{"formula": "Rh2Sb", "sg": "Fm-3m, no. 225", "xc": "r²SCAN", "color coordinate L*": 78, "color coordinate a*": 4, "CIELAB b* (+ yellow, − blue)": 14, "CIELAB chroma C*": 14}